Computed values

According to r²SCAN + SOC, Ga2SiO4F2 (space group Pnma, #62) has a valence-band spin splitting of 0.00 meV, a valence-band spin-splitting coefficient α of 0.00 eV Å, a conduction band spin-splitting energy of 0.00 meV and a SOC-induced spin-splitting parameter α (conduction band) of 0.00 eV Å. According to r²SCAN + SOC, SrCaSiO4 (space group P21/m, #11) has a valence-band spin splitting of 0.00 meV, a valence-band spin-splitting coefficient α of 0.00 eV Å, a conduction band spin-splitting energy of 0.00 meV and a SOC-induced spin-splitting parameter α (conduction band) of 0.00 eV Å. At the r²SCAN + SOC level, C14H17N3O2 (space group P-1, #2) shows a valence-band spin splitting of 0.00 meV, a valence-band spin-splitting coefficient α of 0.00 eV Å, a conduction band spin-splitting energy of 0.00 meV and a SOC-induced spin-splitting parameter α (conduction band) of 0.00 eV Å. At the r²SCAN + SOC level, PtSeS (space group P21/m, #11) shows a valence-band spin splitting of 0.00 meV, a valence-band spin-splitting coefficient α of 0.00 eV Å, a conduction band spin-splitting energy of 0.00 meV and a SOC-induced spin-splitting parameter α (conduction band) of 0.00 eV Å. At the r²SCAN + SOC level, La3(BO3)S3 (space group P-1) shows a valence-band spin splitting of 0.00 meV, a valence-band spin-splitting coefficient α of 0.00 eV Å, a conduction band spin-splitting energy of 0.00 meV and a SOC-induced spin-splitting parameter α (conduction band) of 0.00 eV Å. According to r²SCAN + SOC, Cs2CdSnSe4 (space group I-42m, #121) has a valence-band spin splitting of 0.00 meV and a conduction band spin-splitting energy of 0.00 meV. At the r²SCAN + SOC level, C13H16N4O3 (space group P-1, #2) shows a valence-band spin splitting of 0.00 meV, a valence-band spin-splitting coefficient α of 0.00 eV Å, a conduction band spin-splitting energy of 0.00 meV and a SOC-induced spin-splitting parameter α (conduction band) of 0.00 eV Å. According to r²SCAN + SOC, LiSrTeI (space group R-3m, #166) has a valence-band spin splitting of 0.00 meV, a valence-band spin-splitting coefficient α of 0.00 eV Å, a conduction band spin-splitting energy of 0.00 meV and a SOC-induced spin-splitting parameter α (conduction band) of 0.00 eV Å.